Calculated properties

With HSE06 on r2SCAN geometries, we obtain for a recoiling O atom in magnesium oxide (space group No. 225) (single 106 eV recoil event, 6 Mg nearest neighbours, 184-atom supercell at 0 K, initial velocity ~3° from [100] and 3° from the vector to one of those neighbours, aimed to miss the Mg atom 2.1 Å ahead by 0.1 Å) (remark: not checked against measurements) a max. PE over trajectory frames (perfect lattice taken as zero) of 65.83 eV.
With RPBE on r2SCAN geometries, we obtain for a recoiling C atom in silicon carbide (space group No. 186) (4H stacking, struck atom on one of the non-equivalent sites with 4 Si first neighbours, 0 K cell of 192 atoms, knocked towards a bonded neighbour approx. 3° from head-on, 3° from a first-neighbour direction, polar angle 68° from c, Si atom 1.9 Å ahead along the recoil line and 0.1 Å off it, individual trajectory with 42.8 eV initial kinetic energy) (remark: not checked against measurements) a max. PE over trajectory frames (perfect lattice taken as zero) of 32.81 eV.
Calculations on a recoiling N atom in AlN (space group P63mc) (wurtzite structure, bonded to 4 Al, 192-atom cell at 0 K, kicked along [0.45 -1 0.55 0.56], 32° from pointing at a bonded neighbour, on a line that passes 1.0 Å from the Al atom 1.6 Å ahead, one trajectory after a recoil of 22.6 eV) with PBEsol on r2SCAN geometries (remark: not checked against measurements) yield a max. PE over trajectory frames (perfect lattice taken as zero) of 17.56 eV.
With PBEsol on r2SCAN geometries, we obtain for a recoiling N atom in silicon nitride (β-phase Si3N4, 20.6 eV primary knock-on atom from a site off the C3 axes, 3-fold coordinated by Si, 182-atom simulation cell at 0 K, launched in the [-0.17 0.03 0.14 1] direction, 56° from head-on with a bonded neighbour, aimed to miss the Si atom 1.0 Å ahead by 1.4 Å, one run) (remark: not checked against measurements) a max. PE over trajectory frames (perfect lattice taken as zero) of 15.07 eV.
Calculations on a recoiling C atom in carbon (space group No. 227) (PKA coordinated by 4 C, 184-atom supercell, 0 K, recoil direction [-1 -0.32 -0.49], 54° from the direction to a bonded neighbor, impact parameter 0.4 Å with the C atom 2.9 Å ahead, single trajectory, PKA energy 42.8 eV) with HSE06 on r2SCAN geometries (remark: not checked against measurements) yield a max. PE over trajectory frames (perfect lattice taken as zero) of 36.50 eV.
With r2SCAN molecular dynamics, we obtain for a recoiling Ge atom in SiGe (space group No. 216) (144-atom simulation box at 0 K, individual trajectory at recoil energy 17.2 eV, 4 bonded Si neighbours, impulse along [-0.08 -1 -0.75] at 33° to the direction towards one of them, Ge atom 3.9 Å forward along the recoil axis and 0.6 Å off it) a potential energy increase ΔU with respect to the ideal lattice after 6.34 fs of 1.21 eV, a potential energy increase ΔU with respect to the ideal lattice after 8.07 fs of 1.93 eV, a potential energy increase ΔU with respect to the ideal lattice after 11.67 fs of 3.56 eV, a potential energy increase ΔU with respect to the ideal lattice after 17.68 fs of 4.66 eV, a potential energy increase ΔU with respect to the ideal lattice after 26.45 fs of 4.96 eV and a potential energy increase ΔU with respect to the ideal lattice after 39.77 fs of 7.91 eV.
Calculations on a recoiling O atom in hafnium oxide (monoclinic baddeleyite structure, axes a < b < c, β = 99°, bonded to 3 Hf, 192-atom cell at 0 K, kicked about 3° off the line of one of its bonds, away from that neighbour, 33° from pointing at a bonded neighbour, 112° from the c axis, on a line that passes 1.0 Å from the O atom 2.3 Å ahead, one trajectory after a recoil of 29.7 eV) with PBEsol on r2SCAN geometries (remark: not checked against measurements) yield a max. PE over trajectory frames (perfect lattice taken as zero) of 20.46 eV.
Calculations on a recoiling Ge atom in germanium (space group No. 227) (PKA coordinated by 4 Ge, 144-atom supercell, 0 K, recoil direction [-0.04 -0.73 1], 35° from the direction to a bonded neighbor, impact parameter 0.6 Å with the Ge atom 4.0 Å ahead, single trajectory, PKA energy 51.4 eV) with PBEsol on r2SCAN geometries (remark: not checked against measurements) yield a max. PE over trajectory frames (perfect lattice taken as zero) of 30.21 eV.
With r2SCAN molecular dynamics, we obtain for a recoiling O atom in alumina (corundum structure, PKA coordinated by 4 Al, 190-atom supercell, T = 0 K, recoil direction about 3° from [-1010] and 48° from the direction to a bonded neighbor, impact parameter 0.1 Å with the O atom 2.5 Å ahead, single trajectory at a PKA energy of 22.6 eV) a potential energy increase ΔU with respect to the ideal lattice after 313.73 fs of 13.62 eV.
Calculations on a recoiling Si atom in silicon (space group No. 227) (PKA coordinated by 4 Si, 144-atom supercell, 0 K, recoil direction [-0.33 -0.95 -1], 49° from the direction to a bonded neighbor, impact parameter 0.9 Å with the Si atom 3.7 Å ahead, single trajectory, PKA energy 11.9 eV) with PBEsol on r2SCAN geometries (remark: not checked against measurements) yield a max. PE over trajectory frames (perfect lattice taken as zero) of 9.20 eV.
Calculations on a recoiling As atom in gallium arsenide (space group No. 216) (PKA coordinated by 4 Ga, 144-atom supercell, 0 K, recoil direction [-0.2 -1 -0.57], 29° from the direction to a bonded neighbor, impact parameter 1.2 Å with the Ga atom 2.1 Å ahead, single trajectory, PKA energy 22.6 eV) with r2SCAN molecular dynamics yield a potential energy increase ΔU with respect to the ideal lattice after 59.73 fs of 11.97 eV, a potential energy increase ΔU with respect to the ideal lattice after 89.58 fs of 14.39 eV, a potential energy increase ΔU with respect to the ideal lattice after 133.91 fs of 17.11 eV, a potential energy increase ΔU with respect to the ideal lattice after 201.41 fs of 17.92 eV, a potential energy increase ΔU with respect to the ideal lattice after 306.41 fs of 16.61 eV and a potential energy increase ΔU with respect to the ideal lattice after 454.83 fs of 14.50 eV.
Calculations on a recoiling O atom in SiO2 (α-quartz structure, bonded to 2 Si, 180-atom cell at 0 K, kicked about 3° off [0001], 68° from pointing at a bonded neighbour, on a line that passes 1.2 Å from the O atom 3.0 Å ahead, one trajectory after a recoil of 14.3 eV) with PBEsol on r2SCAN geometries (remark: not checked against measurements) yield a max. PE over trajectory frames (perfect lattice taken as zero) of 10.89 eV.